Calculated properties

[ωB97M-V//r2SCAN+rVV10] NH₂ on amorphous Al₂O₃ with fluorine at 7.2 per nm², undissociated, 0.90 molecules/nm² (remark: not checked against measurements; one small patch, and a learned potential made the glass; the surface is metastable, as it has a lower form): adsorption energy (negative if bound) = -1.42 eV
[PBE0-D3(BJ)/SMD//B3LYP-D4 with no outer waters] aqueous-phase ligand exchange [Cu(H₂O)₄]⁺ + C₂H₃N₄⁻ → [Cu(C₂H₄N₄)(OH)] + 3 H₂O, ligand, in any protonation state: 3-amino-1,2,4-triazole (remark: the same calculation in ωB97M-V/SMD missed its lab check; the method's mean absolute error on like measurements is 8.8 log units): log10 of the binding constant at 25 °C = 18.1
[rev-vdW-DF2] reaction Ru(CH3C(CH2)CC(CH2)CH3)(EtCp)* → Ru(EtCp)* + CH3C(CH2)CC(CH2)CH3* on Ru(10-11): Ru-C distance in the transition state (breaking bond) = 2.77 Å, magnitude of the transition state's imaginary frequency (rigid slab) = 133 cm-1, net Bader charge on the adsorbate in the transition state = -0.65 e, zero-point correction to the forward barrier = 0.00 eV
[ωB97M-V//ωB97X-D3(BJ)] gas-phase dissociation GaMe(OiPr)⁻ → GaMe + OiPr⁻ (remark: not checked against measurements): dissociation energy at 0 K = 2.08 eV
[DLPNO-CCSD(T)/CBS//B3LYP-D4 plus ωB97M-V/SMD solvation] the aqueous cleavage of the Si-N bond of Si(OH)3-NH2 (a cluster model of silicon nitride) by HCl, 3 further explicit waters, etchant at 1 mol/L, its parts already together, associative path (remark: this method missed its lab check; the change with temperature is unreliable; ωB97M-V's Si-N barriers are far below those from measured etch rates): log10 of the Eyring rate per bond in s⁻¹ (80 °C, 1 mol/L of preassociated etchant) = 6.5
[PBEsol] orthorhombic YAlGe (Cmcm), DFT-r2SCAN optimised structure, a0 < c0 < b0: product ρλ of resistivity and mean free path (constant mean free path, along a) = 15.0 ×10⁻¹⁶ Ω m², product ρλ of resistivity and mean free path (constant mean free path, along b) = 29.7 ×10⁻¹⁶ Ω m², product ρλ of resistivity and mean free path (constant mean free path, along c) = 22.9 ×10⁻¹⁶ Ω m², product ρλ of resistivity and mean free path (constant mean free path, from the conductivity's mean over directions) = 20.8 ×10⁻¹⁶ Ω m²
[r2SCAN] interstitially incorporated Mo in amorphous La₂O₃, charge state q = +4, lowest-energy site per supercell, averaged over supercells (remark: this method missed its lab check; a learned potential made the glass): distance from Mo to its nearest atom = 1.95 Å
[r2SCAN] one chlorine atom introduced into the amorphous MoN structure, average over simulation cells (remark: not checked against measurements; a site's energy may be too low, if the glass itself settled; a most stable site has a host atom moved to another place, and a lower one may have been missed; the glass itself settled at a site, which makes this unsure; a learned potential made the glass): zero-point correction to the solution energy at the most stable site (from Cl2 gas) = 0.03 eV
[LDA] Ruddlesden-Popper Sr2TiO4, (001) film clamped to the lattice of LaNiO3, space group I4/mmm (remark: not checked against measurements): strain energy relative to the stress-free cell = 72.6 meV per formula unit, mean in-plane stress (positive if tensile) = -6.8 GPa, imposed biaxial strain (positive if tensile) = -1.97 %
[r2SCAN] S substituting for Si at the tetragonal MoSi₂(110)/Ta-terminated WC-type TaN(0001) coincidence interface, 1 solute per 0.71 nm², 4:9 surface unit cell match, twist angle 0.1°, TaN strain 2.8% and 2.5% (remark: not checked against measurements; an idealized interface, with no sites tried inside the TaN; the host has moments that may be an artifact; the conductor would break within itself first): free-surface segregation energy from a substitutional site in bulk MoSi2 (negative if bound) (solute on the TaN fracture surface) = -4.84 eV
[harmonic transition-state theory on optB88-vdW//rev-vdW-DF2] elementary step CoCl₂* + Al* → AlCl* + CoCl* on Co(0001) (remark: the same calculation in rev-vdW-DF2 missed its lab check on barriers; the saddle has no imaginary mode on a rigid slab; the saddle is only one stage's, and another may be higher; DFT didn't follow the whole path): log10 of the forward rate constant in s⁻¹ (200 °C, per site at unit coverages) = 12.1, log10 of the forward rate constant in s⁻¹ (300 °C, per site at unit coverages) = 12.2, log10 of the forward rate constant in s⁻¹ (400 °C, per site at unit coverages) = 12.3, log10 of the backward rate constant in s⁻¹ (300 °C, per site at unit coverages) = 7.7
[one-shot HSE06 on r2SCAN+rVV10 orbitals and geometries] Pca2_1 ZrO₂ (100) slab in vacuum (8 cation layers), polar axis along c, in-plane lattice parameters relaxed, areas refer to the as-cut cell, clean surfaces (remark: not checked against measurements; the film left that phase as it relaxed, and what it became depends on the search; the k-mesh can miss a band edge): ionisation energy (mean of both faces) = 9.03 eV, electron affinity (mean of both faces) = 3.41 eV, theoretical band gap (counting any surface states) = 5.63 eV
[r2SCAN] alpha-Ge, point defect Bi_Ge, at the experimental lattice parameters, charge state +1 (remark: such values missed their lab check; one k-point can split like atoms by about 0.3 eV): initial-state Ge 2p binding-energy shift from the perfect crystal (mean over 4 atoms 2.7 Å from the defect's centre) = 0.40 eV, initial-state Ge 2p binding-energy shift from the perfect crystal (mean over 11 atoms 4.1 Å from the defect's centre) = 0.22 eV
[detailed balance with unit sticking on optB88-vdW//rev-vdW-DF2] CH₃CH₂CH₂CH₃ adsorbed on the (111) facet of CoSi₂ with Si as the terminating layer (remark: the same calculation in rev-vdW-DF2 missed its lab check on binding energies): log10 of the desorption rate constant in s⁻¹ (200 °C) = 11.2, log10 of the desorption rate constant in s⁻¹ (300 °C) = 11.9, log10 of the desorption rate constant in s⁻¹ (400 °C) = 12.3
[PBEsol] individual Ti atom on the (111) surface of Ir, unreacted on the surface (remark: the same calculation in r2SCAN+rVV10 missed its lab check): binding energy against the free atom (positive if bound) = 7.18 eV
[r2SCAN+rVV10] isolated slab with 6 metal-atom layers built from bulk P21/c HfO₂ in the (100) orientation, +3% equibiaxial strain, adsorbate-free (remark: the same calculation in HSE06 missed its lab check; the k-mesh can miss a band edge): ionisation energy (from the bulk band edge, mean of both faces) = 7.93 eV
[HSE06 (relaxed in HSE06)] amorphous gallium zinc oxide (Ga:Zn = 1:2 in atomic ratio) with interstitial oxygen, at a site where it rests at charge 0 as a peroxide ion, with O bonded to Zn at 1.97 Å, Zn at 2.04 Å, Zn at 2.20 Å, and O bonded to Zn at 2.01 Å, Ga at 2.20 Å, Zn at 2.50 Å, Fermi level at the conduction band minimum, against ½O2 (remark: a learned potential made the glass; not checked against measurements, and a related check on crystals missed; one site in one model): formation energy (charge 0) = 0.41 eV, formation energy (charge -1) = -0.23 eV
[ωB97M-V//ωB97X-D3(BJ)] the gas-phase ligand exchange AlH(CH3)2 + SiH2Cl2 → AlH(CH3)Cl + SiH2ClCH3 (remark: not checked against measurements): reaction enthalpy at 298 K = -81.9 kJ/mol, Gibbs energy of reaction at 100 °C and 1 bar = -82.6 kJ/mol, Gibbs energy of reaction at 200 °C and 1 bar = -83.2 kJ/mol, Gibbs energy of reaction at 300 °C and 1 bar = -83.7 kJ/mol, Gibbs energy of reaction at 400 °C and 1 bar = -84.3 kJ/mol
[r2SCAN+rVV10] perovskite PbHfO3, stress-free, space group R3c, pseudocubic axes a ≤ b ≤ c: lattice constant a = 4.121 Å, lattice constant b = 4.121 Å, lattice constant c = 4.121 Å, volume per formula unit = 69.99 Å³
[HSE06 on r2SCAN geometries] amorphous oxide of In and Zn in the atomic ratio 5:1, O atom (bonded to 3 In; 2.46 Å from the defect) at an O vacancy (charge 0; the missing O was bonded to 4 In; nearest metals In at 2.0 Å, In at 2.1 Å, In at 2.3 Å, In at 2.4 Å and In at 3.5 Å) (remark: such values missed their lab check; a learned potential made the glass; it may ionize in a larger cell): quadrupole coupling C_Q of ¹⁷O = 5.36 MHz
[LDA] rutile TiO2, (111) film at -1% biaxial strain, space group C2/m (remark: not checked against measurements): strain energy relative to the stress-free cell = 8.3 meV per formula unit, mean in-plane stress (positive if tensile) = -4.6 GPa
[ωB97M-V//ωB97X-D3(BJ)] the reactant complex of the gas-phase reaction MoH2Cp2 + SiH3OH → MoH(OSiH3)Cp2 + H2, singlet; second reactant: a molecular model of a lone silanol, in its smallest model; surface modeled: silica (remark: not checked against measurements): enthalpy at 298 K relative to the separated reactants = -35.1 kJ/mol
[ωB97M-V//ωB97X-D3(BJ)] gas-phase dissociation C5F12⁻ (much stretched) → n-C3F7 + C2F5⁻, parent molecule: perfluoropentane (remark: not checked against measurements): dissociation energy at 0 K = 1.94 eV
[PBEsol ΔSCF on HSE06 geometries] SiO₂/Si(110) interface, Si atom (bonded to 3 Si at 2.35 to 2.40 Å; 2.2 Å from the defect's centre; 4.6 Å into the Si from the interface) at a Si vacancy (charge -1; spin moment 1 μB; 4.8 Å into the Si from the interface) in a stack (remark: atoms' shifts narrowly missed their lab check; one small model of the interface; the mean of any spin-split line; includes a move of the unpaired electrons, which photoemission may not show; the frozen core made Si's shifts 12% too large in test molecules): core-level Si 2p binding-energy shift (relative to the mean line inside the Si without the defect) = -0.75 eV
[transition-state theory with Eckart tunneling on PW6B95-D3(BJ)//ωB97X-D3(BJ)] CuI + Si₂H₆ → Cu(SiH₃) + SiH₃I (silylation, gas phase) (remark: not checked against measurements; overstated, as the saddle lies below the reactants): log10 of the rate constant in cm³ molecule⁻¹ s⁻¹ (100 °C, high-pressure limit) = -13.2, log10 of the rate constant in cm³ molecule⁻¹ s⁻¹ (200 °C, high-pressure limit) = -12.9, log10 of the rate constant in cm³ molecule⁻¹ s⁻¹ (300 °C, high-pressure limit) = -12.8, log10 of the rate constant in cm³ molecule⁻¹ s⁻¹ (400 °C, high-pressure limit) = -12.8
[r2SCAN] Si-site Cl at the coherently matched interface of TiSi₂(001) (C54 structure) with SiO₂(0001) (α-quartz, O termination), substituting for Si 0.2 Å from the interface plane, one solute atom per 0.59 nm², matched at 1:1 surface cells, rotated by 0.1°, SiO2 strained by -2.9% and -3.4%, with a the shortest axis and c the longest (remark: not checked against measurements; an idealized interface, with no sites tried inside the SiO2; the solute relaxes over 1 Å off that site): segregation energy from a substitutional site in bulk TiSi2 (negative if bound) = -1.12 eV
[rev-vdW-DF2] Mo-substitutional Al in freestanding ML 2H-MoSe₂ (remark: a lower bound, as the guest's own compounds aren't counted; not checked against measurements): formation energy when neutral (Mo-rich, with Al from fcc Al) = 2.80 eV, formation energy when neutral (Se-rich, with Al from fcc Al) = 0.95 eV
[detailed balance with unit sticking on r2SCAN+rVV10//rev-vdW-DF2] Al(CH3)2Cl adsorbed on Mo(110) (remark: the same calculation in rev-vdW-DF2 missed its lab check on binding energies; some starts fell apart, so it may be short-lived): log10 of the desorption rate constant in s⁻¹ (200 °C) = -5.9, log10 of the desorption rate constant in s⁻¹ (300 °C) = -1.7, log10 of the desorption rate constant in s⁻¹ (400 °C) = 1.2
[transition-state theory on HSE06-D3(BJ)//r2SCAN+rVV10] 2×1-reconstructed Si(100) with both atoms of each dimer terminated by one Cl apiece, reaction PCl3 → PCl2* + Cl* (opening one of the surface's Si-Si bonds), lateral cell area 1.18 nm², under 10 Pa of gas (remark: r2SCAN+rVV10 missed its lab check on sticking probabilities): Arrhenius activation energy of the reaction from the adsorbed state (250 °C) = 2.27 eV, log10 of the rate constant of the reaction from the adsorbed state in s⁻¹ (250 °C) = -9.5, log10 of the reverse rate constant in s⁻¹ (250 °C) = 4.7, log10 of the forward rate per site in s⁻¹, ignoring the reverse reaction (250 °C) = -18.6
[ωB97X-D3(BJ)] gaseous Pt(CH2CHCH2)2(SiH3)2: dipole moment = 4.02 D
[RPBE//r2SCAN+rVV10] otherwise H-covered 4H-SiC(0001), reaction Cl* → Cl(g) (desorption of a radical) at a surface Si atom, neighbouring Si site occupied by H, cell area 0.98 nm² (remark: not checked against measurements): desorption energy = 4.27 eV
[transition-state theory on HSE06-D3(BJ)//r2SCAN+rVV10] a-SiO₂ with a surface OH coverage of 4.1 per nm², reaction O-[C3H9Si]* + Hf(OiPr)4 → O-Hf(OiPr)3* + [C3H9Si]OiPr (Hf(OiPr)4 = tetraisopropoxohafnium) at a full inhibitor layer of (dimethylamino)trimethylsilane (bound by SiMe3(NMe2) + H* → SiC3H9* + C2H7N; 2.8 per nm²), lateral cell area 1.45 nm², under 10 Pa of gas (remark: not checked against measurements; an unconfirmed saddle; one patch of a glass that a learned potential made; the separated products may be too high; the slab has a lower form; with estimated vibrations): log10 of the net rate per site in s⁻¹, ignoring competing reactions (150 °C) = -24.8, log10 of the net rate per site in s⁻¹, ignoring competing reactions (250 °C) = -21.3, log10 of the net rate per site in s⁻¹, ignoring competing reactions (350 °C) = -18.9